| Compound | System | Functional | Remark | Average interatomic distance in the bonds that stretch [angstrom] | Bond-projected interatomic force constant in Cartesian coordinates [eV/Å²] | Share of the assigned vibration in the band [%] |
|---|---|---|---|---|---|---|
| clean p(2×2)-reconstructed Si(100) surface with asymmetric dimers | band of the C-C stretch of CH3 bonded to C (mixed with the N-C stretch of CH2 bonded to C and N; N-C stretch of CH3 bonded to N; the 2nd highest in wavenumber of 3 such; one mode per cell) at the reacting site after the step Hf(NEtMe)4 → Hf(NEtMe)3* + NEtMe*, lateral cell size 1.2 nm² | r2SCAN+rVV10 | the product may have lower forms | 1.523 | 17.7 | 35 |